- ZnInAlS4(11-20) slab (space group R3m, No. 160), 7.9-Å-thick slab: DFT-PBE nearest-neighbor distance averaged over all atoms 2.333 Å, distance between the top and bottom atomic planes of the slab 6.556 Å, smallest interatomic separation 2.192 Å
- Sn2SSe(11-20) slab (space group R-3m, No. 166), 6.2-Å-thick slab: DFT-PBEsol nearest-neighbor distance averaged over all atoms 2.790 Å, distance between the top and bottom atomic planes of the slab 3.952 Å, smallest interatomic separation 2.712 Å
- Pb3Sn, (0001) thin film, ~11 Å thick, outermost Pb replaced by In: DFT-PBEsol nearest-neighbor distance averaged over all atoms 3.342 Å, vertical height h between the lowest and highest atoms 8.250 Å, dNN between a substituted site and the rest of the film 3.375 Å
- CdSnO3(100) slab (space group C2/m, No. 12), 17.4-Å-thick slab: DFT-PBE nearest-neighbor distance averaged over all atoms 2.095 Å, distance between the top and bottom atomic planes of the slab 16.41 Å, smallest interatomic separation 2.019 Å
- pyrite PtP2(001) slab, 11.4-Å-thick slab: DFT-PBEsol nearest-neighbor distance averaged over all atoms 2.235 Å, distance between the top and bottom atomic planes of the slab 9.646 Å, smallest interatomic separation 2.176 Å
- ScZn2(001) slab (space group I41/amd, No. 141), 5.9-Å-thick slab: DFT-PBE nearest-neighbor distance averaged over all atoms 2.740 Å, distance between the top and bottom atomic planes of the slab 3.876 Å, smallest interatomic separation 2.674 Å
- Pb4SnSe5 (space group I4/mmm), (100) surface, 6.6 Å film: DFT-PBE nearest-neighbor distance averaged over all atoms 2.872 Å, distance between the top and bottom atomic planes of the slab 4.293 Å, smallest interatomic separation 2.735 Å
- CdZn4S3Te2(11-20) slab (space group R3m, No. 160), 8.3-Å-thick slab: DFT-PBE nearest-neighbor distance averaged over all atoms 2.391 Å, distance between the top and bottom atomic planes of the slab 7.205 Å, smallest interatomic separation 2.263 Å
- HfTiSe2Te2 (space group Pm, No. 6), ultrathin sheet, 1 ML: r2SCAN+D3(BJ) nearest-neighbor distance averaged over all atoms 2.656 Å, vertical height h between the lowest and highest atoms 3.304 Å, a 3.761 Å, length of lattice vector b 6.510 Å
- AuPS4(100) slab (space group I-4, No. 82), 6.6-Å-thick slab: DFT-PBE nearest-neighbor distance averaged over all atoms 2.119 Å, distance between the top and bottom atomic planes of the slab 5.496 Å, smallest interatomic separation 2.057 Å
- Mg2ZnO3(10-10) slab (space group P-3m1, No. 164), 10.4-Å-thick slab: DFT-PBEsol nearest-neighbor distance averaged over all atoms 1.991 Å, distance between the top and bottom atomic planes of the slab 9.455 Å, smallest interatomic separation 1.872 Å
- MoC(10-10) slab (space group P63/mmc, No. 194), 7.5-Å-thick slab: DFT-PBEsol nearest-neighbor distance averaged over all atoms 2.119 Å, distance between the top and bottom atomic planes of the slab 6.124 Å, smallest interatomic separation 2.072 Å
- MgC2 (space group I4/mmm), (001) surface, 14.1 Å film: DFT-r2SCAN nearest-neighbor distance averaged over all atoms 1.565 Å, distance between the top and bottom atomic planes of the slab 12.53 Å, smallest interatomic separation 1.252 Å
- ZrS(110) slab (space group P4/nmm, No. 129), 5.1-Å-thick slab: DFT-PBE nearest-neighbor distance averaged over all atoms 2.587 Å, distance between the top and bottom atomic planes of the slab 3.156 Å, smallest interatomic separation 2.587 Å
- PbSi2C3(100) slab (space group Imm2, No. 44), 6.5-Å-thick slab: DFT-PBE nearest-neighbor distance averaged over all atoms 1.896 Å, distance between the top and bottom atomic planes of the slab 5.056 Å, smallest interatomic separation 1.791 Å
- 1T-PtSe2 (space group P-3m1, No. 164), ultrathin sheet, 2-layer slab: PBE+D3(BJ) nearest-neighbor distance averaged over all atoms 2.518 Å, vertical height h between the lowest and highest atoms 7.596 Å, average interlayer spacing 4.973 Å